First-principles data

r2SCAN run on Ba3ScN3 (Cmce) finished: theoretical E_g = 1.3 eV
r2SCAN run on Li2Cu (P6/mmm) finished: theoretical E_g = 0.0 eV
HSE06 run on AuSbTe (C2/c) finished: theoretical E_g = 0.4 eV
HSE06 run on ReRuOsB6 (Ama2) finished: theoretical E_g = 0.0 eV
HSE06 run on (NO)(AsF6) (R3) finished: theoretical E_g = 5.1 eV
vdW-DF3-opt2 run on Ac2OTe4 (Amm2) finished: theoretical E_g = 0.0 eV
HSE06 run on Na2BaMo2O8 (C2/c) finished: theoretical E_g = 6.1 eV
HSE06 run on CsYZnS3 (Cmcm) finished: theoretical E_g = 3.6 eV
HSE06 run on Tl2In10Sn3Te19 (C2) finished: theoretical E_g = 1.5 eV
HSE06+D3 run on Ba3Cu2O6 (Cmmm) finished: theoretical E_g = 1.9 eV
r2SCAN run on ZnS (zinc sulfide) (P42/mnm) finished: theoretical E_g = 2.9 eV [measured: ZnS (sphalerite, F-43m): band gap = 3.8 eV (p-type)]
an optimally tuned hybrid with spin-orbit coupling run on InAlF4 (Pnma) finished: theoretical E_g = 4.1 eV
r2SCAN run on TbInF4 (Pmc21) (remark: 4f levels left out) finished: theoretical E_g = 2.3 eV
r2SCAN+rVV10 run on PtInAs (F-43m) finished: theoretical E_g = 0.0 eV
HSE06 run on Tl2GeCl6 (Fm-3m) finished: theoretical E_g = 2.7 eV
HSE06 run on LaInO3 (lanthanum indate) (R-3) finished: theoretical E_g = 4.5 eV
r2SCANh run on Ge3Te2Se (P3m1) finished: theoretical E_g = 0.8 eV
r2SCAN run on Sr2CaHgB4O10 (P-1) finished: theoretical E_g = 2.9 eV
HSE06 run on HgCd3GeTe6 (Cc) finished: theoretical E_g = 0.7 eV
r2SCAN run on MgSn2O3 (Pnma) finished: theoretical E_g = 1.3 eV
HSE06+D3 run on GeSbTe3 (R-3) finished: theoretical E_g = 0.4 eV
r2SCAN+U run on TbBiV2W2O12 (P21) (remark: 4f levels left out) finished: theoretical E_g = 1.1 eV
HSE06 run on Sr3Co(CN)3 (P63/m) finished: theoretical E_g = 1.7 eV
r2SCAN run on MnSi4P5 (P1) finished: theoretical E_g = 0.4 eV
HSE06 run on PbSnSb2Te2 (P3m1) (remark: without spin-orbit coupling) finished: theoretical E_g = 0.3 eV
PBEsol run on V2Au3N (P-3m1) finished: theoretical E_g = 0.0 eV
HSE06 run on CsPbF3 (cesium lead fluoride) (P4mm) finished: theoretical E_g = 4.4 eV
r2SCAN run on ordered Sn0.5Ge0.5Se (R3m) finished: theoretical E_g = 0.6 eV
an optimally tuned hybrid with spin-orbit coupling run on Hg(IO3)2 (mercuric iodate) (Pca21) finished: theoretical E_g = 4.4 eV
HSE06 run on GaGe2AsTe6 (R3) finished: theoretical E_g = 0.9 eV
HSE06 run on LaYCS (R3m) finished: theoretical E_g = 0.7 eV
HSE06 run on Ga4Zr3O12 (P4/nbm) finished: theoretical E_g = 5.2 eV